Calculated properties

* hexagonal La2O3, complex formed by a silicon-on-lanthanum substitution and the oxygen vacancy, charge 0, spin 1/2, on the O site with 4 La at a mean 2.39 Å, about Cs symmetry, nucleus: La with 6 O at 2.38 to 2.76 Å, with the most spin, mean of 2 alike: PBEsol on HSE06 geometries (remark: this charge is never the stable one) Voronoi atomic spin population ρ 0.169 electrons
* α-Al2O3 (R-3c), C on Al's site next to Ga on Al's site, charge 0, spin 1/2, about C1 symmetry, nucleus: Al with 6 O at 1.75 to 2.17 Å, 3.15 Å from the atom with the most spin, mean of 2 alike: HSE06 hybrid DFT (remark: this charge is never the stable one) Voronoi atomic spin population ρ 0.007 electrons, local s-channel spin population (PAW-sphere projection) 0.002 electrons, PAW-sphere p spin population of the atom 0.002 electrons, d-orbital spin population in the atom's PAW sphere 0.001 electrons
* cubic GaP, complex formed by a silicon-on-gallium substitution and a tellurium-on-phosphorus substitution, charge +1, spin 1/2, about C3v symmetry, nucleus: P with 4 Ga at 2.36 to 2.37 Å, 5.88 Å from the atom with the most spin, mean of 6 alike: r²SCAN on HSE06 geometries (remark: this charge is never the stable one) Voronoi atomic spin population ρ 0.005 electrons
* zinc-blende SiGe, palladium-on-silicon substitution, an ordered alloy, charge +1, spin 1/2, about C3v symmetry, nucleus: Ge with 3 Si at 2.39 Å and 1 Pd at 2.43 Å, with the most spin: DD-PBE0 on HSE06 geometries (remark: sensitive to the k-mesh) Voronoi atomic spin population ρ 0.226 electrons
* monoclinic HfO2 (P21/c), Ti on Hf's site next to interstitial Li, charge -1, spin 1, about C1 symmetry, nucleus: Hf with 7 O at 2.06 to 2.25 Å, 3.53 Å from the atom with the most spin: DD-PBE0 on HSE06 geometries Voronoi atomic spin population ρ 0.004 electrons
* diamond cubic Si (Fd-3m), Se on Si's site next to Zn on Si's site, charge +1, spin 1/2, about Cs symmetry, nucleus: Si with 4 Si at 2.35 to 2.36 Å, 3.8 Å from the atom with the most spin, mean of 2 alike, the lower in isotropic coupling's size of 2 such: HSE06 hybrid DFT (remark: probably depends on the cell's size) Voronoi atomic spin population ρ 0.015 electrons, PAW-sphere p spin population of the atom 0.007 electrons
* monoclinic ZrO2, complex formed by a carbon-on-oxygen substitution and a magnesium-on-zirconium substitution, charge 0, spin 1, on the O site with 3 Zr at a mean 2.09 Å, about C1 symmetry, nucleus: Zr with 6 O at 2.04 to 2.32 Å and 1 C at 2.52 Å, 2.52 Å from the atom with the most spin: HSE06 hybrid DFT Voronoi atomic spin population ρ 0.095 electrons, local s-channel spin population (PAW-sphere projection) 0.015 electrons, PAW-sphere p spin population of the atom 0.005 electrons, d-orbital spin population in the atom's PAW sphere 0.052 electrons, f-projected spin magnetization within the atom's PAW sphere 0.001 electrons
* 3C-SiC (F-43m), Pt on Si's site, 3C polytype, charge 0, spin 1, about Cs symmetry, nucleus: Si with 4 C at 1.84 to 1.88 Å, 3.13 Å from the atom with the most spin: PBEsol on HSE06 geometries (remark: the ground state is unsure) Voronoi atomic spin population ρ 0.027 electrons
* cubic C (Fd-3m, no. 227), complex formed by tin on a lattice site and a lattice vacancy, charge -1, spin 1/2, about C2h symmetry, nucleus: Sn with 6 C at 2.08 to 2.09 Å, part of the defect, 2.09 Å from the atom with the most spin: PBEsol on HSE06 geometries (remark: not a gapped ground state in this method) Voronoi atomic spin population ρ 0.023 electrons
* HfZrO4 (Pc), Mg on Hf's site next to interstitial H, polar orthorhombic phase, Hf and Zr in alternate (001) planes, charge 0, spin 1/2, about C1 symmetry, nucleus: Hf with 7 O at 2.02 to 2.27 Å, 2.27 Å from the atom with the most spin: DD-PBE0 on HSE06 geometries (remark: this charge is never the stable one) Voronoi atomic spin population ρ -0.011 electrons
* β-Ga2O3 (C2/m, no. 12), complex formed by an iron-on-gallium substitution and a lithium-on-gallium substitution, charge 0, spin 5/2, on the Ga site with 4 O at a mean 1.84 Å and the Ga site with 6 O at a mean 2.00 Å, about C1 symmetry, nucleus: Fe with 6 O at 1.73 to 2.11 Å, part of the defect and with the most spin: r²SCAN on HSE06 geometries Voronoi atomic spin population ρ 3.379 electrons
* diamond-cubic Ge (Fd-3m, no. 227), complex formed by nitrogen on a lattice site and the oxygen interstitial, at the measured lattice, charge 0, spin 1/2, about C1 symmetry, nucleus: Ge with 4 Ge at 2.45 Å, 4.03 Å from the atom with the most spin, the higher in isotropic coupling's size of 2 such: PBEsol on HSE06 geometries Voronoi atomic spin population ρ 0.032 electrons